Calculations on NiPd₂Pt (No. 123) with r²SCAN yield a volume of 14.0 Å3/atom.

With r²SCAN, we obtain for TbNiGa (Pnma) an elastic shear modulus of 25.8 GPa, an E-modulus of 71.1 GPa, a negative ratio of transverse to axial strain of 0.38, a calculated density of 8.95 g/cm3, a hydrostatic bulk modulus of 96.7 GPa and an A^U of 1.7.

With HSE, we obtain for K5GaSn2 (P21/m) a theoretical direct band gap of 0.68 eV, a theoretical band gap including spin-orbit coupling of 0.41 eV and a theoretical minimum direct band gap with spin-orbit coupling of 0.60 eV.

With r²SCAN, we obtain for NiPd₃Zn₁₂ (No. 123) an ε2^inter(3 eV) of 9.8 and an ε2^inter(5 eV) of 7.1.

With r²SCAN, we obtain for Nb₆TaZn (No. 38) a volume of 17.6 Å3/atom.

Calculations on Au₂Cu (No. 12) with r²SCAN yield a nearest-neighbour Cu–Cu distance of 2.57 angstrom and a shortest Cu–Au distance of 2.65 angstrom.

With r²SCAN, we obtain for MnSe₈Ta₄ (No. 216) a spacing between the uppermost valence band and the next one of like spin of 0.00 eV.

Calculations on Ba6PuO8 (Fm-3m) with r²SCAN yield a m*_DOS (electrons) of 7.7 mₑ, a conduction-band effective DOS at 300 K of 5.4e+20 cm^-3, a ΔE to next CB (same spin) of 0.06 eV, a valence band DOS mass of 15 mₑ, an effective density of states for holes at T = 300 K of 1.5e+21 cm^-3 and a spacing between the uppermost valence band and the next one of like spin of 0.25 eV.